Crystal & System & Theory & Remark & Energy of the heaped or upright form less the flat-lying form [eV] \\
\hline
Cu_3/Gr & unreacted adsorbed state & rev-vdW-DF2 & the same calculation in r2SCAN+rVV10 missed its lab check & -0.60 \\
Rh6 cluster adsorbed on clean AlN(10$\bar{1}$0) & unreacted adsorbed state & PBEsol & the same calculation in r2SCAN+rVV10 missed its lab check; a larger cell may hold a lower, longer shape; the flat form isn't level & 0.26 \\
Ru(0001)-supported Au5 cluster & unreacted adsorbed state & PBEsol & the same calculation in r2SCAN+rVV10 missed its lab check; a larger cell may hold a lower, longer shape & 0.50 \\
a 4-atom Bi cluster on Si(100)-(2×1), with one H on each dimer atom & unreacted with the surface & HSE06+D3(BJ)//r²SCAN+rVV10 & the same calculation in r2SCAN+rVV10 missed its lab check; the flat form isn't level & -1.75 \\
Ni6 cluster adsorbed on clean ZrN(100) & unreacted adsorbed state & r²SCAN+rVV10 & this method missed its lab check; a much lower form may have been missed; the flat form isn't level & 0.83 \\
a 4-atom Ni cluster on monolayer MoSe2 & unreacted with the surface & PBEsol & the same calculation in r2SCAN+rVV10 missed its lab check; rests on an intact structure that is metastable against reacting with the surface & -0.31 \\
4-atom Au cluster on α-cristobalite SiO$_{2}$(101) at 4.9 F nm⁻² & unreacted adsorbed state & r²SCAN+rVV10 & this method missed its lab check; the flat form isn't level & -0.09 \\
a 3-atom Cu cluster on Ta(110) & unreacted with the surface & PBEsol & the same calculation in r2SCAN+rVV10 missed its lab check & 1.82 \\
Pt2 cluster on defective freestanding 1L-MoS$_{2}$, with 1 of every 16 top-face S atoms missing & unreacted adsorbed state & r²SCAN+rVV10 & this method missed its lab check; only one of the forms has an atom in the vacancy; a much lower form may have been missed; the flat form isn't level & 3.30 \\
Au_3/m-HfO$_{2}$($\bar{1}$11) (clean surface) & unreacted adsorbed state & PBEsol & the same calculation in r2SCAN+rVV10 missed its lab check & 0.15 \\
Pt_4 cluster on the clean wurtzite ZnO(10$\bar{1}$0) surface & unreacted adsorbed state & r²SCAN+rVV10 & this method missed its lab check; rests on an intact structure that is metastable against reacting with the surface; the flat form isn't level & -0.14 \\
Nb6 cluster adsorbed on clean TiN(100) & unreacted adsorbed state & r²SCAN+rVV10 & this method missed its lab check; a larger cell may hold a lower, longer shape; the program warned about an electronic state & 1.60 \\
a 5-atom Ni cluster on monolayer 1T-HfS2 & unreacted with the surface & rev-vdW-DF2 & the same calculation in r2SCAN+rVV10 missed its lab check; rests on an intact structure that is metastable against reacting with the surface & 1.93 \\
a 5-atom Ti cluster on bare TaC(100) & unreacted with the surface & PBEsol & the same calculation in r2SCAN+rVV10 missed its lab check & 0.03 \\
Mo(110)-supported Al5 cluster & unreacted adsorbed state & PBEsol & the same calculation in r2SCAN+rVV10 missed its lab check & 0.95 \\
clean distorted cubic TaN(100) surface with an adsorbed Ti_4 cluster & unreacted adsorbed state & PBEsol & the same calculation in r2SCAN+rVV10 missed its lab check; rests on an intact structure that is metastable against reacting with the surface; a soft, vacancy-free slab, unlike the real crystal & 3.13 \\
Cu(111)-supported Au3 cluster & unreacted adsorbed state & RPBE & the same calculation in r2SCAN+rVV10 missed its lab check & 0.67 \\
a 3-atom Mn cluster on monolayer WSe2 & unreacted with the surface & rev-vdW-DF2 & the same calculation in r2SCAN+rVV10 missed its lab check; the heaped form may be barely stable, or a saddle & -0.34 \\
Ta6 cluster adsorbed on monolayer WS$_{2}$ & unreacted adsorbed state & r²SCAN+rVV10 & this method missed its lab check; rests on an intact structure that is metastable against reacting with the surface; the program warned about an electronic state; the flat form isn't level & -4.04 \\
6-atom Ir cluster on clean beta-phase Mo$_{2}$N(001) & unreacted adsorbed state & r²SCAN+rVV10 & this method missed its lab check; rests on an intact structure that is metastable against reacting with the surface; the slab's magnetism may be an artefact; the flat form isn't level & 0.32 \\
2-atom W cluster on clean beta-phase Si$_{3}$N$_{4}$(0001) & unreacted adsorbed state & PBEsol & the same calculation in r2SCAN+rVV10 missed its lab check; an atom lies within the surface; rests on an intact structure that is metastable against reacting with the surface; the surface is metastable, as it has a lower form; the flat form isn't level & -0.34 \\
Co4 cluster adsorbed on clean MgO(100) & unreacted adsorbed state & PBEsol & the same calculation in r2SCAN+rVV10 missed its lab check; the flat form isn't level & -0.55 \\
Ru_6 cluster on a 1T-PtSe$_{2}$ monolayer & unreacted adsorbed state & rev-vdW-DF2 & the same calculation in r2SCAN+rVV10 missed its lab check; rests on an intact structure that is metastable against reacting with the surface; the flat form isn't level & -1.78 \\
Ir3 cluster adsorbed on clean IrO$_{2}$(110) & unreacted adsorbed state & RPBE & the same calculation in r2SCAN+rVV10 missed its lab check; the thin slab distorts & -0.02 \\